Calculated properties

r2SCAN+D4 gives Na2H6SeSO10 (P1) a conduction-band effective mass of 0.80 m₀. PBE predicts that Al1 Ga2 O6 Sc1 (R3) has a conduction-band effective mass of 0.36 m₀.